Computed values

Task: estimate the LAK + Boltzmann transport with a constant mean free path result for CsCl-type MgRh (crystal structure from r2SCAN) (remark: the same calculation in r2SCAN missed its lab check).
Answer: apparent carrier density from the size of the mean Hall coefficient at 295 K 6.39 ×10²² cm⁻³ and Hall mobility at 295 K per nm of mean free path 1.26 cm²/(V s)

Q: What does r²SCAN + Boltzmann transport with a constant mean free path give for Ta5Ge3B (#193) (crystal structure from r2SCAN) (remark: this method missed its lab check; the bands' parts of the mean Hall coefficient nearly cancel, so unequal scattering could change even its sign)?
A: The apparent carrier density from the size of the mean Hall coefficient at 295 K is 9.28 ×10²² cm⁻³ and the Hall mobility at 295 K per nm of mean free path is 0.416 cm²/(V s).

Task: estimate the r²SCAN + Boltzmann transport with a constant mean free path result for Ca3Pb (#221) (crystal structure from r2SCAN) (remark: this method missed its lab check; its Fermi surface is small, so slight doping could change this greatly; it has a gap, or nearly one, in some functional, so may be no metal; the lattice has imaginary phonons at 295 K in one or more functionals; the bands' parts of the mean Hall coefficient nearly cancel, so unequal scattering could change even its sign).
Answer: apparent carrier density from the size of the mean Hall coefficient at 295 K 0.0356 ×10²² cm⁻³ and Hall mobility at 295 K per nm of mean free path 3.14 cm²/(V s)

Q: What does PBEsol + Boltzmann transport with a constant mean free path give for CaMg2 (#194) (crystal structure from r2SCAN) (remark: the same calculation in r2SCAN missed its lab check)?
A: The apparent carrier density from the size of the mean Hall coefficient at 295 K is 2.80 ×10²² cm⁻³ and the Hall mobility at 295 K per nm of mean free path is 1.46 cm²/(V s).

Task: estimate the r²SCAN + Boltzmann transport with a constant mean free path result for cubic Laves phase LaPt2 (crystal structure from r2SCAN) (remark: this method missed its lab check).
Answer: apparent carrier density from the size of the mean Hall coefficient at 295 K 0.359 ×10²² cm⁻³ and Hall mobility at 295 K per nm of mean free path 6.81 cm²/(V s)

Q: What does HSE06 + Boltzmann transport with a constant mean free path give for YIrSn (#62) (r2SCAN-relaxed structure, b < a < c) (remark: the same calculation in r2SCAN missed its lab check; so anisotropic that a polycrystal's value can lie far from the mean)?
A: The apparent carrier density from the size of the mean Hall coefficient at 295 K is 5.20 ×10²² cm⁻³ and the Hall mobility at 295 K per nm of mean free path is 0.667 cm²/(V s).

Q: What does r²SCAN + Boltzmann transport with a constant mean free path give for Zr2PdH2 (#139) (crystal structure from r2SCAN) (remark: this method missed its lab check; the bands' parts of the mean Hall coefficient nearly cancel, so unequal scattering could change even its sign)?
A: The apparent carrier density from the size of the mean Hall coefficient at 295 K is 7.72 ×10²² cm⁻³ and the Hall mobility at 295 K per nm of mean free path is 0.873 cm²/(V s).

Task: estimate the PBEsol + Boltzmann transport with a constant mean free path result for Hf6CoBi2 (#189) (crystal structure from r2SCAN) (remark: the same calculation in r2SCAN missed its lab check; so anisotropic that a polycrystal's value can lie far from the mean).
Answer: apparent carrier density from the size of the mean Hall coefficient at 295 K 0.704 ×10²² cm⁻³ and Hall mobility at 295 K per nm of mean free path 4.88 cm²/(V s)

Q: What does PBEsol + Boltzmann transport with a constant mean free path give for ZrReSi (P-62m) (r2SCAN structure) (remark: the same calculation in r2SCAN missed its lab check; so anisotropic that a polycrystal's value can lie far from the mean)?
A: The apparent carrier density from the size of the mean Hall coefficient at 295 K is 0.389 ×10²² cm⁻³ and the Hall mobility at 295 K per nm of mean free path is 4.37 cm²/(V s).

Q: What does PBEsol + Boltzmann transport with a constant mean free path give for HfCuSi2 (#129) (crystal structure from r2SCAN) (remark: the same calculation in r2SCAN missed its lab check)?
A: The apparent carrier density from the size of the mean Hall coefficient at 295 K is 1.38 ×10²² cm⁻³ and the Hall mobility at 295 K per nm of mean free path is 3.04 cm²/(V s).

Q: What does HSE06 + Boltzmann transport with a constant mean free path give for Ca5Au2 (#15) (structure optimized with r2SCAN, axes chosen so that a > c > b) (remark: the same calculation in r2SCAN missed its lab check; the mean Hall coefficient's sign depends on the scattering that is assumed)?
A: The apparent carrier density from the size of the mean Hall coefficient at 295 K is 3.98 ×10²² cm⁻³ and the Hall mobility at 295 K per nm of mean free path is 0.758 cm²/(V s).

Task: estimate the LAK + Boltzmann transport with a constant mean free path result for Td-NbIrTe4 (r²SCAN geometry, a < b < c setting) (remark: the same calculation in r2SCAN missed its lab check; without dispersion, so weakly bound layers or chains may lie too far apart; its Fermi surface is small, so slight doping could change this greatly; so anisotropic that a polycrystal's value can lie far from the mean).
Answer: apparent carrier density from the size of the mean Hall coefficient at 295 K 0.0909 ×10²² cm⁻³ and Hall mobility at 295 K per nm of mean free path 3.40 cm²/(V s)

Q: What does LAK + Boltzmann transport with a constant mean free path give for L12 TiIr3 (#221) (crystal structure from r2SCAN) (remark: the same calculation in r2SCAN missed its lab check)?
A: The apparent carrier density from the size of the mean Hall coefficient at 295 K is 3.37 ×10²² cm⁻³ and the Hall mobility at 295 K per nm of mean free path is 2.20 cm²/(V s).

Task: estimate the r²SCAN + Boltzmann transport with a constant mean free path result for LaAg2 (#74) (r²SCAN geometry, a < b < c setting) (remark: this method missed its lab check; the bands' parts of the mean Hall coefficient nearly cancel, so unequal scattering could change even its sign).
Answer: apparent carrier density from the size of the mean Hall coefficient at 295 K 9.01 ×10²² cm⁻³ and Hall mobility at 295 K per nm of mean free path 0.461 cm²/(V s)

Task: estimate the r²SCAN + Boltzmann transport with a constant mean free path result for Lu6MoSb2 (#189) (crystal structure from r2SCAN) (remark: this method missed its lab check; without dispersion, so weakly bound layers or chains may lie too far apart; the bands' parts of the mean Hall coefficient nearly cancel, so unequal scattering could change even its sign; so anisotropic that a polycrystal's value can lie far from the mean).
Answer: apparent carrier density from the size of the mean Hall coefficient at 295 K 0.220 ×10²² cm⁻³ and Hall mobility at 295 K per nm of mean free path 2.68 cm²/(V s)

Q: What does HSE06 + Boltzmann transport with a constant mean free path give for MgGa (I41/a) (r2SCAN structure) (remark: the same calculation in r2SCAN missed its lab check)?
A: The apparent carrier density from the size of the mean Hall coefficient at 295 K is 3.12 ×10²² cm⁻³ and the Hall mobility at 295 K per nm of mean free path is 1.19 cm²/(V s).

Task: estimate the LAK + Boltzmann transport with a constant mean free path result for Sc2Ni2In (#127) (crystal structure from r2SCAN) (remark: the same calculation in r2SCAN missed its lab check; so anisotropic that a polycrystal's value can lie far from the mean).
Answer: apparent carrier density from the size of the mean Hall coefficient at 295 K 1.02 ×10²² cm⁻³ and Hall mobility at 295 K per nm of mean free path 3.35 cm²/(V s)

Q: What does PBEsol + Boltzmann transport with a constant mean free path give for Li2In (#63) (relaxed using the r2SCAN functional, c the shortest axis and b the longest) (remark: the same calculation in r2SCAN missed its lab check)?
A: The apparent carrier density from the size of the mean Hall coefficient at 295 K is 2.48 ×10²² cm⁻³ and the Hall mobility at 295 K per nm of mean free path is 1.64 cm²/(V s).

Task: estimate the HSE06 + Boltzmann transport with a constant mean free path result for HfPtAl (#190) (crystal structure from r2SCAN) (remark: the same calculation in r2SCAN missed its lab check; so anisotropic that a polycrystal's value can lie far from the mean).
Answer: apparent carrier density from the size of the mean Hall coefficient at 295 K 0.650 ×10²² cm⁻³ and Hall mobility at 295 K per nm of mean free path 2.87 cm²/(V s)

Task: estimate the r²SCAN + Boltzmann transport with a constant mean free path result for Nb4V2Si5 (#72) (relaxed using the r2SCAN functional, c the shortest axis and b the longest) (remark: this method missed its lab check; the bands' parts of the mean Hall coefficient nearly cancel, so unequal scattering could change even its sign).
Answer: apparent carrier density from the size of the mean Hall coefficient at 295 K 4.48 ×10²² cm⁻³ and Hall mobility at 295 K per nm of mean free path 0.703 cm²/(V s)

Task: estimate the PBEsol + Boltzmann transport with a constant mean free path result for rock-salt InTe (crystal structure from r2SCAN) (remark: the same calculation in r2SCAN missed its lab check; without dispersion, so weakly bound layers or chains may lie too far apart).
Answer: apparent carrier density from the size of the mean Hall coefficient at 295 K 1.74 ×10²² cm⁻³ and Hall mobility at 295 K per nm of mean free path 3.00 cm²/(V s)

Task: estimate the PBEsol + Boltzmann transport with a constant mean free path result for BaMgSi (P4/nmm) (r2SCAN structure) (remark: the same calculation in r2SCAN missed its lab check; the mean Hall coefficient's sign depends on the scattering that is assumed; so anisotropic that a polycrystal's value can lie far from the mean).
Answer: apparent carrier density from the size of the mean Hall coefficient at 295 K 0.699 ×10²² cm⁻³ and Hall mobility at 295 K per nm of mean free path 0.793 cm²/(V s)

Task: estimate the PBEsol + Boltzmann transport with a constant mean free path result for BaGe (#63) (relaxed using the r2SCAN functional, c the shortest axis and b the longest) (remark: the same calculation in r2SCAN missed its lab check; the mean Hall coefficient's sign depends on the scattering that is assumed; so anisotropic that a polycrystal's value can lie far from the mean).
Answer: apparent carrier density from the size of the mean Hall coefficient at 295 K 0.348 ×10²² cm⁻³ and Hall mobility at 295 K per nm of mean free path 3.37 cm²/(V s)

Task: estimate the LAK + Boltzmann transport with a constant mean free path result for HfPdSi (#62) (r2SCAN-relaxed structure, b < a < c) (remark: the same calculation in r2SCAN missed its lab check; its Fermi surface is small, so slight doping could change this greatly; the mean Hall coefficient's sign depends on the scattering that is assumed).
Answer: apparent carrier density from the size of the mean Hall coefficient at 295 K 0.188 ×10²² cm⁻³ and Hall mobility at 295 K per nm of mean free path 1.98 cm²/(V s)